First-principles data

| Crystal | Space group | Theory | Remark | Result |
|---|---|---|---|---|
| Ge2SiAs3 | C2/m | r2SCAN+D4 | - | BTE-calculated LTC along the a axis at 300 K using r2SCAN 5.69 W/(m K); BTE-calculated b-direction phonon thermal conductivity κ<sub>ph</sub> at 300 K in r2SCAN 37.64 W/(m K); lattice thermal conductivity κ<sub>L</sub> in the c direction at 300 K from the phonon BTE with the r2SCAN functional 7.67 W/(m K); 4ph scattering rate Γ<sub>4ph</sub> normalised by the total rate for heat-carrying modes at 300 K (BTE with r2SCAN force constants) 6.0 %; mean free path above which phonons carry half of the heat at 300 K (Boltzmann transport, r²SCAN) 130.4 nm; mean κ<sub>lat</sub> at 300 K with no phonon–isotope scattering (r2SCAN phonon BTE) 18.82 W/(m K) |
| Ba2LaSbO6 | R-3 | r2SCAN | - | BTE-calculated LTC along the a axis at 300 K using r2SCAN 1.13 W/(m K); BTE-calculated b-direction phonon thermal conductivity κ<sub>ph</sub> at 300 K in r2SCAN 1.13 W/(m K); lattice thermal conductivity κ<sub>L</sub> in the c direction at 300 K from the phonon BTE with the r2SCAN functional 1.19 W/(m K); mean free path above which phonons carry half of the heat at 300 K (Boltzmann transport, r²SCAN) 1.6 nm; mean κ<sub>lat</sub> at 300 K with no phonon–isotope scattering (r2SCAN phonon BTE) 1.15 W/(m K); 4ph scattering rate Γ<sub>4ph</sub> normalised by the total rate for heat-carrying modes at 300 K (BTE with r2SCAN force constants) 29.5 % |
| LiAlSe2 | Pna21 | r2SCAN | - | BTE-calculated LTC along the a axis at 300 K using r2SCAN 8.97 W/(m K); BTE-calculated b-direction phonon thermal conductivity κ<sub>ph</sub> at 300 K in r2SCAN 8.54 W/(m K); lattice thermal conductivity κ<sub>L</sub> in the c direction at 300 K from the phonon BTE with the r2SCAN functional 9.81 W/(m K); mean free path above which phonons carry half of the heat at 300 K (Boltzmann transport, r²SCAN) 160.8 nm; mean κ<sub>lat</sub> at 300 K with no phonon–isotope scattering (r2SCAN phonon BTE) 9.54 W/(m K); 4ph scattering rate Γ<sub>4ph</sub> normalised by the total rate for heat-carrying modes at 300 K (BTE with r2SCAN force constants) 11.5 % |
| monoclinic Sr<sub>2</sub>(CN<sub>2</sub>)Cl<sub>2</sub> | C2/m | r2SCAN | - | BTE-calculated LTC along the a axis at 300 K using r2SCAN 4.74 W/(m K); BTE-calculated b-direction phonon thermal conductivity κ<sub>ph</sub> at 300 K in r2SCAN 4.40 W/(m K); lattice thermal conductivity κ<sub>L</sub> in the c direction at 300 K from the phonon BTE with the r2SCAN functional 3.53 W/(m K); mean free path above which phonons carry half of the heat at 300 K (Boltzmann transport, r²SCAN) 21.1 nm; mean κ<sub>lat</sub> at 300 K with no phonon–isotope scattering (r2SCAN phonon BTE) 4.23 W/(m K); 4ph scattering rate Γ<sub>4ph</sub> normalised by the total rate for heat-carrying modes at 300 K (BTE with r2SCAN force constants) 12.4 % |
| delafossite AgScO<sub>2</sub> | R-3m | r2SCAN | - | BTE-calculated LTC along the a axis at 300 K using r2SCAN 21.28 W/(m K); BTE-calculated b-direction phonon thermal conductivity κ<sub>ph</sub> at 300 K in r2SCAN 21.28 W/(m K); lattice thermal conductivity κ<sub>L</sub> in the c direction at 300 K from the phonon BTE with the r2SCAN functional 29.29 W/(m K); mean free path above which phonons carry half of the heat at 300 K (Boltzmann transport, r²SCAN) 48.1 nm; mean κ<sub>lat</sub> at 300 K with no phonon–isotope scattering (r2SCAN phonon BTE) 24.09 W/(m K); 4ph scattering rate Γ<sub>4ph</sub> normalised by the total rate for heat-carrying modes at 300 K (BTE with r2SCAN force constants) 15.9 % |
| tetragonal Ba<sub>2</sub>HfO<sub>4</sub> | I4/mmm | r2SCAN | - | BTE-calculated LTC along the a axis at 300 K using r2SCAN 5.01 W/(m K); BTE-calculated b-direction phonon thermal conductivity κ<sub>ph</sub> at 300 K in r2SCAN 5.01 W/(m K); lattice thermal conductivity κ<sub>L</sub> in the c direction at 300 K from the phonon BTE with the r2SCAN functional 3.56 W/(m K); mean free path above which phonons carry half of the heat at 300 K (Boltzmann transport, r²SCAN) 23.8 nm; mean κ<sub>lat</sub> at 300 K with no phonon–isotope scattering (r2SCAN phonon BTE) 4.53 W/(m K); 4ph scattering rate Γ<sub>4ph</sub> normalised by the total rate for heat-carrying modes at 300 K (BTE with r2SCAN force constants) 13.3 % |
| CuGaSnSe4 | I-4 | r2SCAN | - | BTE-calculated LTC along the a axis at 300 K using r2SCAN 4.96 W/(m K); BTE-calculated b-direction phonon thermal conductivity κ<sub>ph</sub> at 300 K in r2SCAN 4.96 W/(m K); lattice thermal conductivity κ<sub>L</sub> in the c direction at 300 K from the phonon BTE with the r2SCAN functional 6.09 W/(m K); mean free path above which phonons carry half of the heat at 300 K (Boltzmann transport, r²SCAN) 89.9 nm; mean κ<sub>lat</sub> at 300 K with no phonon–isotope scattering (r2SCAN phonon BTE) 5.44 W/(m K); 4ph scattering rate Γ<sub>4ph</sub> normalised by the total rate for heat-carrying modes at 300 K (BTE with r2SCAN force constants) 10.4 % |
| orthorhombic PrMoN<sub>2</sub> | Pnma | r2SCAN | without scattering by electrons; metallic, and in good metals electrons carry most of the heat; the lattice part leaves out scattering by electrons, so may be too high | BTE-calculated LTC along the a axis at 300 K using r2SCAN 7.83 W/(m K); BTE-calculated b-direction phonon thermal conductivity κ<sub>ph</sub> at 300 K in r2SCAN 17.80 W/(m K); lattice thermal conductivity κ<sub>L</sub> in the c direction at 300 K from the phonon BTE with the r2SCAN functional 5.34 W/(m K); mean κ<sub>lat</sub> at 300 K with no phonon–isotope scattering (r2SCAN phonon BTE) 10.57 W/(m K); κ<sub>L</sub> along the highest-κ direction at 300 K (r2SCAN, BTE) 17.80 W/(m K) |
| monoclinic Cr<sub>2</sub>F<sub>5</sub> | C2/c | r2SCAN | without scattering by spins | BTE-calculated LTC along the a axis at 300 K using r2SCAN 2.21 W/(m K); BTE-calculated b-direction phonon thermal conductivity κ<sub>ph</sub> at 300 K in r2SCAN 4.43 W/(m K); lattice thermal conductivity κ<sub>L</sub> in the c direction at 300 K from the phonon BTE with the r2SCAN functional 4.63 W/(m K); mean κ<sub>lat</sub> at 300 K with no phonon–isotope scattering (r2SCAN phonon BTE) 3.95 W/(m K); κ<sub>L</sub> along the highest-κ direction at 300 K (r2SCAN, BTE) 5.22 W/(m K) |
| kesterite Cu2ZnGeS4 | I-4, no. 82 | r2SCAN | - | BTE-calculated LTC along the a axis at 300 K using r2SCAN 8.29 W/(m K); BTE-calculated b-direction phonon thermal conductivity κ<sub>ph</sub> at 300 K in r2SCAN 8.29 W/(m K); lattice thermal conductivity κ<sub>L</sub> in the c direction at 300 K from the phonon BTE with the r2SCAN functional 8.15 W/(m K); mean free path above which phonons carry half of the heat at 300 K (Boltzmann transport, r²SCAN) 155.0 nm; mean κ<sub>lat</sub> at 300 K with no phonon–isotope scattering (r2SCAN phonon BTE) 8.32 W/(m K); 4ph scattering rate Γ<sub>4ph</sub> normalised by the total rate for heat-carrying modes at 300 K (BTE with r2SCAN force constants) 13.0 % |
| tetragonal Ba<sub>3</sub>Hf<sub>2</sub>O<sub>7</sub> | I4/mmm | r2SCAN | - | BTE-calculated LTC along the a axis at 300 K using r2SCAN 5.10 W/(m K); BTE-calculated b-direction phonon thermal conductivity κ<sub>ph</sub> at 300 K in r2SCAN 5.10 W/(m K); lattice thermal conductivity κ<sub>L</sub> in the c direction at 300 K from the phonon BTE with the r2SCAN functional 2.67 W/(m K); mean free path above which phonons carry half of the heat at 300 K (Boltzmann transport, r²SCAN) 18.0 nm; mean κ<sub>lat</sub> at 300 K with no phonon–isotope scattering (r2SCAN phonon BTE) 4.30 W/(m K); 4ph scattering rate Γ<sub>4ph</sub> normalised by the total rate for heat-carrying modes at 300 K (BTE with r2SCAN force constants) 15.0 % |
| Ag2Ga2SeS3 | C2 | r2SCAN | - | BTE-calculated LTC along the a axis at 300 K using r2SCAN 0.71 W/(m K); BTE-calculated b-direction phonon thermal conductivity κ<sub>ph</sub> at 300 K in r2SCAN 0.80 W/(m K); lattice thermal conductivity κ<sub>L</sub> in the c direction at 300 K from the phonon BTE with the r2SCAN functional 0.85 W/(m K); mean free path above which phonons carry half of the heat at 300 K (Boltzmann transport, r²SCAN) 7.4 nm; mean κ<sub>lat</sub> at 300 K with no phonon–isotope scattering (r2SCAN phonon BTE) 0.79 W/(m K); 4ph scattering rate Γ<sub>4ph</sub> normalised by the total rate for heat-carrying modes at 300 K (BTE with r2SCAN force constants) 29.0 % |
| Cu2AlS3 | Cc | r2SCAN | without scattering by electrons; metallic, and in good metals electrons carry most of the heat; the lattice part leaves out scattering by electrons, so may be too high | BTE-calculated LTC along the a axis at 300 K using r2SCAN 11.21 W/(m K); BTE-calculated b-direction phonon thermal conductivity κ<sub>ph</sub> at 300 K in r2SCAN 10.04 W/(m K); lattice thermal conductivity κ<sub>L</sub> in the c direction at 300 K from the phonon BTE with the r2SCAN functional 11.79 W/(m K); mean κ<sub>lat</sub> at 300 K with no phonon–isotope scattering (r2SCAN phonon BTE) 10.97 W/(m K); κ<sub>L</sub> along the highest-κ direction at 300 K (r2SCAN, BTE) 11.96 W/(m K) |
| orthorhombic Gd<sub>7</sub>Ni<sub>2</sub>Te<sub>2</sub> | Imm2 | r2SCAN | without scattering by electrons or spins; metallic, and in good metals electrons carry most of the heat; the lattice part leaves out scattering by electrons, so may be too high | BTE-calculated LTC along the a axis at 300 K using r2SCAN 1.91 W/(m K); BTE-calculated b-direction phonon thermal conductivity κ<sub>ph</sub> at 300 K in r2SCAN 1.39 W/(m K); lattice thermal conductivity κ<sub>L</sub> in the c direction at 300 K from the phonon BTE with the r2SCAN functional 1.30 W/(m K); mean κ<sub>lat</sub> at 300 K with no phonon–isotope scattering (r2SCAN phonon BTE) 1.55 W/(m K); κ<sub>L</sub> along the highest-κ direction at 300 K (r2SCAN, BTE) 1.91 W/(m K) |
| Cs2Pd3S4 | Fmmm | r2SCAN | - | BTE-calculated LTC along the a axis at 300 K using r2SCAN 3.96 W/(m K); BTE-calculated b-direction phonon thermal conductivity κ<sub>ph</sub> at 300 K in r2SCAN 3.68 W/(m K); lattice thermal conductivity κ<sub>L</sub> in the c direction at 300 K from the phonon BTE with the r2SCAN functional 0.41 W/(m K); mean free path above which phonons carry half of the heat at 300 K (Boltzmann transport, r²SCAN) 13.5 nm; mean κ<sub>lat</sub> at 300 K with no phonon–isotope scattering (r2SCAN phonon BTE) 2.80 W/(m K); 4ph scattering rate Γ<sub>4ph</sub> normalised by the total rate for heat-carrying modes at 300 K (BTE with r2SCAN force constants) 15.3 % |
| orthorhombic MgCd<sub>2</sub>Se<sub>3</sub> | Imm2 | r2SCAN | - | BTE-calculated LTC along the a axis at 300 K using r2SCAN 6.14 W/(m K); BTE-calculated b-direction phonon thermal conductivity κ<sub>ph</sub> at 300 K in r2SCAN 4.74 W/(m K); lattice thermal conductivity κ<sub>L</sub> in the c direction at 300 K from the phonon BTE with the r2SCAN functional 5.62 W/(m K); mean free path above which phonons carry half of the heat at 300 K (Boltzmann transport, r²SCAN) 135.4 nm; mean κ<sub>lat</sub> at 300 K with no phonon–isotope scattering (r2SCAN phonon BTE) 5.61 W/(m K); 4ph scattering rate Γ<sub>4ph</sub> normalised by the total rate for heat-carrying modes at 300 K (BTE with r2SCAN force constants) 18.8 % |
| monoclinic Cu<sub>2</sub>ZnGeTeSe<sub>3</sub> | Cm | r2SCAN | without scattering by electrons | BTE-calculated LTC along the a axis at 300 K using r2SCAN 6.63 W/(m K); BTE-calculated b-direction phonon thermal conductivity κ<sub>ph</sub> at 300 K in r2SCAN 6.45 W/(m K); lattice thermal conductivity κ<sub>L</sub> in the c direction at 300 K from the phonon BTE with the r2SCAN functional 6.01 W/(m K); mean κ<sub>lat</sub> at 300 K with no phonon–isotope scattering (r2SCAN phonon BTE) 6.40 W/(m K); κ<sub>L</sub> along the highest-κ direction at 300 K (r2SCAN, BTE) 6.64 W/(m K) |
| orthorhombic Ti<sub>3</sub>GeO<sub>8</sub> | C222 | r2SCAN | - | BTE-calculated LTC along the a axis at 300 K using r2SCAN 12.90 W/(m K); BTE-calculated b-direction phonon thermal conductivity κ<sub>ph</sub> at 300 K in r2SCAN 8.84 W/(m K); lattice thermal conductivity κ<sub>L</sub> in the c direction at 300 K from the phonon BTE with the r2SCAN functional 12.79 W/(m K); mean free path above which phonons carry half of the heat at 300 K (Boltzmann transport, r²SCAN) 41.1 nm; mean κ<sub>lat</sub> at 300 K with no phonon–isotope scattering (r2SCAN phonon BTE) 11.58 W/(m K); 4ph scattering rate Γ<sub>4ph</sub> normalised by the total rate for heat-carrying modes at 300 K (BTE with r2SCAN force constants) 6.0 % |
| TlLaSe2 | R-3m | r2SCAN | - | BTE-calculated LTC along the a axis at 300 K using r2SCAN 1.26 W/(m K); BTE-calculated b-direction phonon thermal conductivity κ<sub>ph</sub> at 300 K in r2SCAN 1.26 W/(m K); lattice thermal conductivity κ<sub>L</sub> in the c direction at 300 K from the phonon BTE with the r2SCAN functional 0.77 W/(m K); mean free path above which phonons carry half of the heat at 300 K (Boltzmann transport, r²SCAN) 4.6 nm; mean κ<sub>lat</sub> at 300 K with no phonon–isotope scattering (r2SCAN phonon BTE) 1.11 W/(m K); 4ph scattering rate Γ<sub>4ph</sub> normalised by the total rate for heat-carrying modes at 300 K (BTE with r2SCAN force constants) 23.2 % |
| rhombohedral AlSiP | R3m | r2SCAN | - | BTE-calculated LTC along the a axis at 300 K using r2SCAN 90.15 W/(m K); BTE-calculated b-direction phonon thermal conductivity κ<sub>ph</sub> at 300 K in r2SCAN 90.15 W/(m K); lattice thermal conductivity κ<sub>L</sub> in the c direction at 300 K from the phonon BTE with the r2SCAN functional 68.78 W/(m K); mean free path above which phonons carry half of the heat at 300 K (Boltzmann transport, r²SCAN) 225.3 nm; mean κ<sub>lat</sub> at 300 K with no phonon–isotope scattering (r2SCAN phonon BTE) 84.32 W/(m K); 4ph scattering rate Γ<sub>4ph</sub> normalised by the total rate for heat-carrying modes at 300 K (BTE with r2SCAN force constants) 7.4 % |
| tetragonal Al<sub>2</sub>BiP | I-42d | r2SCAN+rVV10 | - | BTE-calculated LTC along the a axis at 300 K using r2SCAN 24.11 W/(m K); BTE-calculated b-direction phonon thermal conductivity κ<sub>ph</sub> at 300 K in r2SCAN 24.11 W/(m K); lattice thermal conductivity κ<sub>L</sub> in the c direction at 300 K from the phonon BTE with the r2SCAN functional 20.39 W/(m K); mean free path above which phonons carry half of the heat at 300 K (Boltzmann transport, r²SCAN) 754.1 nm; mean κ<sub>lat</sub> at 300 K with no phonon–isotope scattering (r2SCAN phonon BTE) 22.87 W/(m K); relative weight of four-phonon processes in the scattering of heat-conducting phonons at 300 K from r2SCAN with van der Waals interactions 9.5 % |
| orthorhombic Sc<sub>2</sub>GaS | Cmcm | r2SCAN+rVV10 | without scattering by electrons; metallic, and in good metals electrons carry most of the heat; the lattice part leaves out scattering by electrons, so may be too high | BTE-calculated LTC along the a axis at 300 K using r2SCAN 13.65 W/(m K); BTE-calculated b-direction phonon thermal conductivity κ<sub>ph</sub> at 300 K in r2SCAN 8.23 W/(m K); lattice thermal conductivity κ<sub>L</sub> in the c direction at 300 K from the phonon BTE with the r2SCAN functional 15.65 W/(m K); mean κ<sub>lat</sub> at 300 K with no phonon–isotope scattering (r2SCAN phonon BTE) 12.70 W/(m K); κ<sub>L</sub> along the highest-κ direction at 300 K (r2SCAN, BTE) 15.65 W/(m K) |
| monoclinic LaCuSe<sub>2</sub> | P2<sub>1</sub>/c | r2SCAN | - | BTE-calculated LTC along the a axis at 300 K using r2SCAN 1.21 W/(m K); BTE-calculated b-direction phonon thermal conductivity κ<sub>ph</sub> at 300 K in r2SCAN 1.42 W/(m K); lattice thermal conductivity κ<sub>L</sub> in the c direction at 300 K from the phonon BTE with the r2SCAN functional 1.21 W/(m K); mean free path above which phonons carry half of the heat at 300 K (Boltzmann transport, r²SCAN) 23.2 nm; mean κ<sub>lat</sub> at 300 K with no phonon–isotope scattering (r2SCAN phonon BTE) 1.28 W/(m K); 4ph scattering rate Γ<sub>4ph</sub> normalised by the total rate for heat-carrying modes at 300 K (BTE with r2SCAN force constants) 16.0 % |
| wurtzite-derived Mg<sub>2</sub>SbN<sub>3</sub> | - | r2SCAN | - | BTE-calculated LTC along the a axis at 300 K using r2SCAN 38.36 W/(m K); BTE-calculated b-direction phonon thermal conductivity κ<sub>ph</sub> at 300 K in r2SCAN 38.98 W/(m K); lattice thermal conductivity κ<sub>L</sub> in the c direction at 300 K from the phonon BTE with the r2SCAN functional 47.82 W/(m K); mean free path above which phonons carry half of the heat at 300 K (Boltzmann transport, r²SCAN) 279.3 nm; mean κ<sub>lat</sub> at 300 K with no phonon–isotope scattering (r2SCAN phonon BTE) 43.24 W/(m K); 4ph scattering rate Γ<sub>4ph</sub> normalised by the total rate for heat-carrying modes at 300 K (BTE with r2SCAN force constants) 2.3 % |
| Cs2Cu2TiSe4 | P42/mcm | r2SCAN | - | BTE-calculated LTC along the a axis at 300 K using r2SCAN 1.62 W/(m K); BTE-calculated b-direction phonon thermal conductivity κ<sub>ph</sub> at 300 K in r2SCAN 1.62 W/(m K); lattice thermal conductivity κ<sub>L</sub> in the c direction at 300 K from the phonon BTE with the r2SCAN functional 1.02 W/(m K); mean free path above which phonons carry half of the heat at 300 K (Boltzmann transport, r²SCAN) 17.1 nm; mean κ<sub>lat</sub> at 300 K with no phonon–isotope scattering (r2SCAN phonon BTE) 1.44 W/(m K); 4ph scattering rate Γ<sub>4ph</sub> normalised by the total rate for heat-carrying modes at 300 K (BTE with r2SCAN force constants) 15.0 % |
| hexagonal Li<sub>8</sub>SiO<sub>6</sub> | P6<sub>3</sub>cm | r2SCAN | - | BTE-calculated LTC along the a axis at 300 K using r2SCAN 9.06 W/(m K); BTE-calculated b-direction phonon thermal conductivity κ<sub>ph</sub> at 300 K in r2SCAN 9.06 W/(m K); lattice thermal conductivity κ<sub>L</sub> in the c direction at 300 K from the phonon BTE with the r2SCAN functional 7.87 W/(m K); mean free path above which phonons carry half of the heat at 300 K (Boltzmann transport, r²SCAN) 31.5 nm; mean κ<sub>lat</sub> at 300 K with no phonon–isotope scattering (r2SCAN phonon BTE) 8.84 W/(m K); 4ph scattering rate Γ<sub>4ph</sub> normalised by the total rate for heat-carrying modes at 300 K (BTE with r2SCAN force constants) 4.1 % |
| tetragonal Mg<sub>4</sub>Te<sub>3</sub>Se | P-4m2 | r2SCAN+rVV10 | - | BTE-calculated LTC along the a axis at 300 K using r2SCAN 10.68 W/(m K); BTE-calculated b-direction phonon thermal conductivity κ<sub>ph</sub> at 300 K in r2SCAN 10.68 W/(m K); lattice thermal conductivity κ<sub>L</sub> in the c direction at 300 K from the phonon BTE with the r2SCAN functional 8.45 W/(m K); mean free path above which phonons carry half of the heat at 300 K (Boltzmann transport, r²SCAN) 90.8 nm; mean κ<sub>lat</sub> at 300 K with no phonon–isotope scattering (r2SCAN phonon BTE) 10.41 W/(m K); 4ph scattering rate Γ<sub>4ph</sub> normalised by the total rate for heat-carrying modes at 300 K (BTE with r2SCAN force constants) 17.0 % |
| cubic In<sub>3</sub>AlP<sub>4</sub> | P-43m | r2SCAN | - | BTE-calculated LTC along the a axis at 300 K using r2SCAN 37.91 W/(m K); BTE-calculated b-direction phonon thermal conductivity κ<sub>ph</sub> at 300 K in r2SCAN 37.91 W/(m K); lattice thermal conductivity κ<sub>L</sub> in the c direction at 300 K from the phonon BTE with the r2SCAN functional 37.91 W/(m K); mean free path above which phonons carry half of the heat at 300 K (Boltzmann transport, r²SCAN) 422.3 nm; mean κ<sub>lat</sub> at 300 K with no phonon–isotope scattering (r2SCAN phonon BTE) 38.17 W/(m K); 4ph scattering rate Γ<sub>4ph</sub> normalised by the total rate for heat-carrying modes at 300 K (BTE with r2SCAN force constants) 17.4 % |
| Zn4TeSe3 | P-43m | r2SCAN+rVV10 | - | BTE-calculated LTC along the a axis at 300 K using r2SCAN 13.95 W/(m K); BTE-calculated b-direction phonon thermal conductivity κ<sub>ph</sub> at 300 K in r2SCAN 13.95 W/(m K); lattice thermal conductivity κ<sub>L</sub> in the c direction at 300 K from the phonon BTE with the r2SCAN functional 13.95 W/(m K); mean free path above which phonons carry half of the heat at 300 K (Boltzmann transport, r²SCAN) 173.5 nm; mean κ<sub>lat</sub> at 300 K with no phonon–isotope scattering (r2SCAN phonon BTE) 14.51 W/(m K); 4ph scattering rate Γ<sub>4ph</sub> normalised by the total rate for heat-carrying modes at 300 K (BTE with r2SCAN force constants) 17.0 % |
| B20 RuGe | P2<sub>1</sub>3 | r2SCAN | - | BTE-calculated LTC along the a axis at 300 K using r2SCAN 8.95 W/(m K); BTE-calculated b-direction phonon thermal conductivity κ<sub>ph</sub> at 300 K in r2SCAN 8.95 W/(m K); lattice thermal conductivity κ<sub>L</sub> in the c direction at 300 K from the phonon BTE with the r2SCAN functional 8.95 W/(m K); mean free path above which phonons carry half of the heat at 300 K (Boltzmann transport, r²SCAN) 33.7 nm; mean κ<sub>lat</sub> at 300 K with no phonon–isotope scattering (r2SCAN phonon BTE) 9.33 W/(m K); 4ph scattering rate Γ<sub>4ph</sub> normalised by the total rate for heat-carrying modes at 300 K (BTE with r2SCAN force constants) 4.0 % |
| monoclinic Ag<sub>2</sub>Ga<sub>2</sub>TeS<sub>3</sub> | C2 | r2SCAN | - | BTE-calculated LTC along the a axis at 300 K using r2SCAN 0.69 W/(m K); BTE-calculated b-direction phonon thermal conductivity κ<sub>ph</sub> at 300 K in r2SCAN 0.57 W/(m K); lattice thermal conductivity κ<sub>L</sub> in the c direction at 300 K from the phonon BTE with the r2SCAN functional 0.72 W/(m K); mean free path above which phonons carry half of the heat at 300 K (Boltzmann transport, r²SCAN) 6.6 nm; mean κ<sub>lat</sub> at 300 K with no phonon–isotope scattering (r2SCAN phonon BTE) 0.65 W/(m K); 4ph scattering rate Γ<sub>4ph</sub> normalised by the total rate for heat-carrying modes at 300 K (BTE with r2SCAN force constants) 23.8 % |
| hexagonal CaSc<sub>4</sub>Ge<sub>3</sub>O<sub>13</sub> | P6<sub>3</sub> | r2SCAN | - | BTE-calculated LTC along the a axis at 300 K using r2SCAN 1.85 W/(m K); BTE-calculated b-direction phonon thermal conductivity κ<sub>ph</sub> at 300 K in r2SCAN 1.85 W/(m K); lattice thermal conductivity κ<sub>L</sub> in the c direction at 300 K from the phonon BTE with the r2SCAN functional 3.47 W/(m K); mean free path above which phonons carry half of the heat at 300 K (Boltzmann transport, r²SCAN) 19.0 nm; mean κ<sub>lat</sub> at 300 K with no phonon–isotope scattering (r2SCAN phonon BTE) 2.42 W/(m K); 4ph scattering rate Γ<sub>4ph</sub> normalised by the total rate for heat-carrying modes at 300 K (BTE with r2SCAN force constants) 12.0 % |